{"formula": "MgThN2", "sg": "Imma", "xc": "r²SCAN", "total magnetic moment per atom [μB per atom]": 0.00}
{"formula": "GdBi17Sb6Se36", "sg": "Pm", "xc": "r²SCAN+rVV10", "formation energy [eV atom⁻¹]": -0.44}